Calculated properties

cubic Hf2CrMn [Fm-3m, no. 225], ε = -3% along [111], all other strain components zero by GGA-PBEsol -> DOS near EF (about ±0.2 eV) 1.139 states/eV per atom, avg. Fermi velocity vF 3.466 10⁵ m/s, electron spin polarization in an energy window around EF -64.25 %, maximum local spin moment 1.625 μB, energy difference ΔE with respect to the unstrained lattice 11.38 meV atom⁻¹, uniaxial stress σ (positive in tension) -7.591 GPa
rhombohedral Sc2SbS [R-3m, no. 166], lattice parameters set to Sc2BiS values by r²SCAN -> DOS near EF (about ±0.2 eV) 0.469 states/eV per atom, avg. Fermi velocity vF 4.706 10⁵ m/s
hexagonal InAl2C [P6_3/mmc, no. 194] by GGA-PBEsol -> DOS near EF (about ±0.2 eV) 0.135 states/eV per atom, G_VRH 59.95 GPa, polycrystalline Young's modulus (Hill) 151.5 GPa, single-crystal elastic constant C11 258.7 GPa, single-crystal elastic constant C12 71.39 GPa, single-crystal elastic constant C13 19.83 GPa
tetragonal Cu5Zn4In [P4/mmm, no. 123], ε_[110] = +1.6%, uniaxial by HSE -> DOS near EF (about ±0.2 eV) 0.198 states/eV per atom, uniaxial stress σ (positive in tension) 1.737 GPa
tetragonal Sc2PtAl4Ge2 [I4/mmm, no. 139] by r²SCAN -> DOS near EF (about ±0.2 eV) 0.350 states/eV per atom
tetragonal Sc5As4S [I4/mmm, no. 139] by r²SCAN -> DOS near EF (about ±0.2 eV) 0.228 states/eV per atom, G_VRH 64.46 GPa, polycrystalline Young's modulus (Hill) 157.3 GPa, single-crystal elastic constant C11 173.2 GPa, single-crystal elastic constant C12 73.41 GPa, single-crystal elastic constant C13 34.65 GPa
hexagonal CoWSb2 [P6_3/mmc, no. 194] by LDA (remark: doubtful) -> DOS near EF (about ±0.2 eV) 0.493 states/eV per atom
orthorhombic LaRuSi2 [Cmcm, no. 63] by PBEsol+SOC -> DOS near EF (about ±0.2 eV) 0.476 states/eV per atom
tetragonal YMn2SnSi [I4mm, no. 107] by GGA-PBEsol (remark: not the ground state) -> DOS near EF (about ±0.2 eV) 0.574 states/eV per atom, electron spin polarization in an energy window around EF -19.80 %, maximum local spin moment 2.118 μB, magnetocrystalline anisotropy K per atom (K > 0 for an easy axis) 0.198 meV atom⁻¹, MCA energy density (+ easy axis, − easy plane) 1.824 MJ/m³, orbital part of the moment on the most strongly magnetic element 0.022 μB
CrB-type YSi, [001], [010] shear strain component = +2.25% by HSE -> DOS near EF (about ±0.2 eV) 0.395 states/eV per atom, avg. Fermi velocity vF 5.863 10⁵ m/s
monoclinic Ir7Ni3 [C2/m, no. 12], biaxial ε∥ = +0.75%, (001) plane by GGA-PBEsol -> DOS near EF (about ±0.2 eV) 1.588 states/eV per atom, electron spin polarization in an energy window around EF 1.87 %, maximum local spin moment 0.261 μB, energy difference ΔE with respect to the unstrained lattice 2.466 meV atom⁻¹, direction-averaged in-plane stress σip (positive for tension) 4.271 GPa
tetragonal YSc2Pd3 [P4/mmm, no. 123], biaxial ε∥ = +0.8%, (001) plane by TASK -> DOS near EF (about ±0.2 eV) 0.553 states/eV per atom
Sc6ZnTe2 [P-62m] by GGA-PBEsol -> DOS near EF (about ±0.2 eV) 1.155 states/eV per atom
trigonal NbReS3Se [P3m1, no. 156] by HSE -> DOS near EF (about ±0.2 eV) 0.314 states/eV per atom, electron spin polarization in an energy window around EF 1.64 %, maximum local spin moment 0.637 μB
NbMo2Te6 [P-6m2] by r²SCAN -> DOS near EF (about ±0.2 eV) 0.342 states/eV per atom
La4Se3 [R-3m] by rev-vdW-DF2 -> DOS near EF (about ±0.2 eV) 1.033 states/eV per atom
orthorhombic TiTaIrNi5 [Pmm2, no. 25], -1.5% (010) biaxial strain, out-of-plane dimension fixed by mBEEF (remark: doubtful: the average over energy may be far from the value at the Fermi level itself, and can even change the other way) -> DOS near EF (about ±0.2 eV) 0.316 states/eV per atom
trigonal Co3PdNi2 [P3m1, no. 156] by N12 -> DOS near EF (about ±0.2 eV) 1.133 states/eV per atom, electron spin polarization in an energy window around EF -72.08 %, maximum local spin moment 1.690 μB
tetragonal FePt2Zn [P4/mmm, no. 123], biaxial ε∥ = +1.2%, (001) plane by SOGGA -> DOS near EF (about ±0.2 eV) 0.457 states/eV per atom, avg. Fermi velocity vF 5.597 10⁵ m/s, electron spin polarization in an energy window around EF -39.17 %, maximum local spin moment 2.981 μB, orbital part of the moment on the most strongly magnetic element 0.062 μB, energy difference ΔE with respect to the unstrained lattice 3.191 meV atom⁻¹
tetragonal YbCo2Ga2 [I4/mmm, no. 139], -3% (001) biaxial strain, out-of-plane dimension fixed by mBEEF -> DOS near EF (about ±0.2 eV) 0.547 states/eV per atom, energy difference ΔE with respect to the unstrained lattice 24.42 meV atom⁻¹, direction-averaged in-plane stress σip (positive for tension) -6.325 GPa
hexagonal InPbSb [P6_3mc, no. 186], biaxial ε∥ = +3%, (0001) plane by TM (remark: doubtful) -> DOS near EF (about ±0.2 eV) 0.437 states/eV per atom
tetragonal Y2Cu2In [P4/mbm, no. 127], ε = +2.4% along [110], all other strain components zero by HSE -> DOS near EF (about ±0.2 eV) 0.658 states/eV per atom, energy difference ΔE with respect to the unstrained lattice 3.972 meV atom⁻¹, uniaxial stress σ (positive in tension) 2.410 GPa
orthorhombic W3MoSi2 [Fmm2, no. 42], ε_[100] = +1%, uniaxial by BEEF-vdW -> DOS near EF (about ±0.2 eV) 0.649 states/eV per atom, energy difference ΔE with respect to the unstrained lattice 1.430 meV atom⁻¹, uniaxial stress σ (positive in tension) 3.076 GPa
NbWMoS6 [Cm] by GFN1-xTB (tight binding) (remark: doubtful: it relaxed to a cell whose proportions differ from the given one's by over 8%) -> DOS near EF (about ±0.2 eV) 0.690 states/eV per atom